Computed values

- Ag4BiF7 [C2/m, #12]: r²SCAN+rVV10 hole effective mass mh* at 14° from [001] 2.5 mₑ, m*h,b 3.5 mₑ, hole effective mass at 14 degrees from the direction perpendicular to the bc plane 17 mₑ
- MgSb2O2(PO4)2 [P1, #1]: r²SCAN hole mass mh at 19 degrees from [111] 0.90 mₑ, [01−1] hole mass 3.4 mₑ, hole mass mh at 22 degrees from [1−10] 8.0 mₑ
- SrAg2MgCl6 [R3]: r²SCAN+rVV10 m* of holes parallel to the (001) plane 3.5 mₑ, hole effective mass along c 2.4 mₑ
- Li7NbN4 [P42/nmc, #137]: r²SCAN m* of holes parallel to the (001) plane 1.2 mₑ, hole effective mass along c 3.8 mₑ
- C6H22CuN4O8 [P-1, #2]: r²SCAN+rVV10 hole effective mass mh* at 19° from [001] 19 mₑ
- Na3Ag3ZnF8 [R-3m]: r²SCAN m* of holes parallel to the (001) plane 20 mₑ, hole effective mass along c 8.1 mₑ
- Ga3AlP4 [I-42m, #121]: r²SCAN m* of holes parallel to the (001) plane 0.46 mₑ, hole effective mass along c 0.46 mₑ
- AgH3C5O3S [P-1, #2]: r²SCAN m* of holes at 17° from the normal to (001) 1.5 mₑ, hole mass mh at 23 degrees from [1−10] 5.5 mₑ, hole mass mh at 14 degrees from [110] 8.6 mₑ
- K2NaInSb2 [Cmce, #64]: r²SCAN+rVV10 hole effective mass along c 0.47 mₑ, mh* along a 0.62 mₑ, m*h,b 48 mₑ
- Li4FeN2 [P-1, #2]: r²SCAN hole effective mass at 21 degrees from the direction perpendicular to the bc plane 3.7 mₑ, hole mass mh at 7 degrees from [111] 4.9 mₑ, hole mass mh at 13 degrees from [01−1] 7.2 mₑ
- K3Mn2PaSe6 [C2/m]: r²SCAN+rVV10 hole mass mh at 16 degrees from [10−1] 3.6 mₑ, m*h,b 5.6 mₑ, hole mass mh at 8 degrees from [101] 13 mₑ
- Bi2NiPtO6 [R3, #146]: r²SCAN+U m* of holes parallel to the (001) plane 2.0 mₑ, hole effective mass along c 7.1 mₑ
- Rb2Sr(SeO3)2 [R-3m, #166]: r²SCAN m* of holes parallel to the (001) plane 11 mₑ, hole effective mass along c 3.2 mₑ
- Hf2FePtBi2 [I-42d, #122]: r²SCAN m* of holes parallel to the (001) plane 1.3 mₑ, hole effective mass along c 5.7 mₑ
- CsNaHgS2 [Cmme, #67]: r²SCAN+rVV10 m*h,b 0.99 mₑ, hole effective mass along c 1.7 mₑ, mh* along a 30 mₑ
- (NH4)3Fe(PO3F)2F2 [P21/m, #11]: r²SCAN+U+rVV10 m*h,b 1.4 mₑ
- FrLiCm2O4 [Cmcm, #63]: r²SCAN mh* along a 2.6 mₑ, m*h,b 3.1 mₑ, hole effective mass along c 28 mₑ
- CsHgVCl6 [C2]: r²SCAN+U+rVV10 mh* along a 11 mₑ, m*h,b 34 mₑ
- Na2YCuF8 [P-1, #2]: r²SCAN mh* along a 1.7 mₑ
- Mg3Ta2O8 [Cmce, #64]: r²SCAN m*h,b 4.8 mₑ, mh* along a 6.5 mₑ, hole effective mass along c 8.0 mₑ
- Cs2Pa3NpO12 [R-3m, #166]: r²SCAN m* of holes parallel to the (001) plane 1.8 mₑ, hole effective mass along c 3.6 mₑ
- RbNbMoO6 [P3, #143]: r²SCAN m* of holes parallel to the (001) plane 6.5 mₑ, hole effective mass along c 10 mₑ
- C24H32N6O2S4 [P-1, #2]: r²SCAN+rVV10 mh* along a 1.3 mₑ, hole effective mass at 4° from the normal to the ac plane 48 mₑ
- HfV2O6 [Cm, #8]: r²SCAN+U hole mass mh at 16 degrees from [101] 13 mₑ, m*h,b 18 mₑ
- BaZnAm2O5 [I4/mcm]: r²SCAN m* of holes parallel to the (001) plane 1.5 mₑ, hole effective mass along c 23 mₑ
- TlIn2AcBr6 [R3]: r²SCAN+rVV10 m* of holes parallel to the (001) plane 2.2 mₑ, hole effective mass along c 1.7 mₑ
- Cs2MoSCl5 [I4mm, #107]: r²SCAN+U+rVV10 m* of holes parallel to the (001) plane 11 mₑ, hole effective mass along c 7.5 mₑ
- HfF4 [P21/c, #14]: r²SCAN m* of holes at 16° from the normal to (001) 6.5 mₑ, m*h,b 17 mₑ, effective hole mass along a direction 16° from the a axis 26 mₑ
- BaSrCaWO6 [P-1, #2]: r²SCAN hole mass mh at 23 degrees from [110] 5.4 mₑ, hole mass mh at 18 degrees from [10−1] 7.1 mₑ, hole mass mh at 11 degrees from [1−10] 15 mₑ
- CuBF4 [P21/c, #14]: r²SCAN m*h,b 29 mₑ, m* of holes at 10° from the normal to (001) 33 mₑ
- HfGe2O6 [C2/c, #15]: r²SCAN hole effective mass along c 1.9 mₑ, m*h,b 3.3 mₑ
- RbAgOsBr6 [C2, #5]: r²SCAN+rVV10 mh* along a 1.4 mₑ